First-principles data

- ordered Hg0.2Zn0.8Te (space group I-4): DFT (PBEsol) ΔHf -0.35 eV/atom
- CS2 (space group R-3c): r2SCAN+D3(BJ) lattice constant a 11.98 Å, lattice parameter c 15.16 Å, calculated density 1.609 g cm⁻³, average nearest-neighbor distance 1.551 Å, shortest S–X distance (X in the first shell) 1.550 Å, first-shell S bond distance (max.) 1.552 Å; vs lab value: CS2 (phase not stated): density 1.5539 g/cm³ (157.5 K)